DFT results

Calculations on MoCl5(g) + 5/2 CH3CH2OH(g) → Mo(s) + 5/2 CH3CHO(g) + 5 HCl(g) with CCSD(T) with measured sublimation enthalpies yield a 298 K reaction enthalpy of 0.84 eV. Calculations on the reaction Ru(EtCp)2(g) + 37/3 O3(g) → Ru(s) + 14 CO2(g) + 9 H2O(g) with ωB97M(2) with measured sublimation enthalpies (remark: the same calculation in ωB97M-V missed its lab check) yield a 298 K reaction enthalpy of -101.69 eV.